We ran rVV10 on intermetallic VNi7 (P-6m2) (remark: doubtful: it includes the strain energy of another functional's geometry) and found that its formation energy is -0.07 eV per atom.

When C26H17F2NO4 (P-1) is calculated with HISS, the computed band gap is 4.07 eV.